Lu-doped antipolar orthorhombic Pbca Hf₀.₅Zr₀.₅O₂ with 12.5% Lu on the cation sites and 3.12% charge-compensating O vacancies on the O sites (unstressed, disorder represented by a single Hf₁₄Zr₁₄Lu₄O₆₂ quasirandom cell) was studied in r2SCAN+rVV10, where its effective coordination number (ECN) of Lu equals 6.6, its average bond length of Lu equals 2.235 Å, its effective coordination number (ECN) of Hf equals 6.7, its average bond length of Hf equals 2.128 Å, its effective coordination number (ECN) of Zr equals 6.6 and its average bond length of Zr equals 2.140 Å. monoclinic (P21/c) ZrO2 with Lu on 12.5% of the cation sites and Ta on 12.5% of the cation sites (stress-free, one quasi-random Zr24Lu4Ta4O64 cell) was studied in r2SCAN+rVV10, where its effective coordination number (ECN) of Lu equals 6.7, its average bond length of Lu equals 2.217 Å, its effective coordination number (ECN) of Zr equals 6.7, its average bond length of Zr equals 2.141 Å, its effective coordination number (ECN) of Ta equals 6.5 and its average bond length of Ta equals 2.044 Å. polar orthorhombic (Pca21) Hf0.5Zr0.5O2 with Lu on 18.8% of the cation sites and compensating vacancies on 4.69% of the O sites (stress-free, one quasi-random Hf13Zr13Lu6O61 cell) was studied in r2SCAN+rVV10 (remark: the polar phase is strongly distorted), where its effective coordination number (ECN) of Lu equals 6.7, its average bond length of Lu equals 2.260 Å, its effective coordination number (ECN) of Hf equals 6.5, its average bond length of Hf equals 2.124 Å, its effective coordination number (ECN) of Zr equals 6.5 and its average bond length of Zr equals 2.136 Å. Within r2SCAN+rVV10, monoclinic (P21/c) ZrO2 with Lu on 3.12% of the cation sites and Nb on 3.12% of the cation sites (stress-free, one quasi-random Zr30LuNbO64 cell) is found to have an effective coordination number (ECN) of Lu of 6.8, an average bond length of Lu of 2.223 Å, an effective coordination number (ECN) of Zr of 6.7, an average bond length of Zr of 2.142 Å, an effective coordination number (ECN) of Nb of 6.4 and an average bond length of Nb of 2.044 Å. the tetragonal (P42/nmc) phase of ZrO₂ doped with Lu on 6.25% of cation sites, with 1.56% of the O sites vacant for charge compensation (polar-phase (001) in-plane lattice, ε_∥ = -2%, this phase in its lowest-energy epitaxial orientation, single quasirandom Zr₃₀Lu₂O₆₃ supercell) was studied in r2SCAN+rVV10, where its effective coordination number (ECN) of Lu equals 7.6, its average bond length of Lu equals 2.270 Å, its effective coordination number (ECN) of Zr equals 6.9, its average bond length of Zr equals 2.150 Å, its effective coordination number (ECN) of O equals 3.5 and its average bond length of O equals 2.157 Å. HfO₂:Lu,Nb (12.5 and 12.5 cat%, respectively) in the monoclinic P21/c phase (unstressed, disorder represented by a single Hf₂₄Lu₄Nb₄O₆₄ quasirandom cell) was studied in r2SCAN+rVV10, where its effective coordination number (ECN) of Lu equals 6.7, its average bond length of Lu equals 2.210 Å, its effective coordination number (ECN) of Hf equals 6.7, its average bond length of Hf equals 2.126 Å, its effective coordination number (ECN) of Nb equals 6.4 and its average bond length of Nb equals 2.041 Å. Within r2SCAN+rVV10, O-deficient, Lu-doped monoclinic HfO₂ (P21/c), 6.25% of cation sites holding Lu and 1.56% of O sites empty for charge neutrality (polar-phase (001) in-plane lattice, ε_∥ = 0%, this phase in its lowest-energy epitaxial orientation, single quasirandom Hf₃₀Lu₂O₆₃ supercell) is found to have an effective coordination number (ECN) of Lu of 6.3, an average bond length of Lu of 2.199 Å, an effective coordination number (ECN) of Hf of 6.7, an average bond length of Hf of 2.123 Å, an effective coordination number (ECN) of O of 3.4 and an average bond length of O of 2.127 Å. non-polar orthorhombic (Pbcn) Hf0.5Zr0.5O2 with Lu on 6.25% of the cation sites and Ta on 6.25% of the cation sites (stress-free, one quasi-random Hf14Zr14Lu2Ta2O64 cell) was studied in r2SCAN+rVV10, where its effective coordination number (ECN) of Lu equals 5.9, its average bond length of Lu equals 2.186 Å, its effective coordination number (ECN) of Hf equals 5.8, its average bond length of Hf equals 2.080 Å, its effective coordination number (ECN) of Zr equals 5.8 and its average bond length of Zr equals 2.095 Å.